First-principles data

- bare Mo(110) slab, Mo(CO)6 adsorbed on a full inhibitor layer of trimethoxy(phenyl)silane (bound by SiPh(OMe)3 → SiC9H13O3* + ½ H2; 1.3 per nm²), slab cell with a surface area of 1.54 nm²: r²SCAN+rVV10 minimum O(molecule)–Mo(surface) distance 2.22 angstrom, height of the precursor Mo atom above the topmost heavy atom of the undisturbed layer 0.2 angstrom, adsorbate net charge from Bader analysis -0.31 e